At the HSE06 on r²SCAN geometries level, an H atom (of a hydroxyl; nearest O at 0.983 and 1.80 Å; its O has Ga at 2.02 Å (which has 5 O), In at 2.28 Å (6 O), In at 2.33 Å (5 O)) at interstitial H (charge +1; as a hydroxyl; nearest metals In at 2.5 Å, In at 2.7 Å, In at 2.7 Å, Ga at 2.7 Å and Ga at 2.8 Å) in glassy InGaZnO<sub>4</sub> (remark: such values missed their lab check, which had only other elements; a learned potential made the glass) shows a ²H NMR quadrupolar coupling parameter C_Q of 0.241 MHz and an EFG tensor asymmetry of 0.07.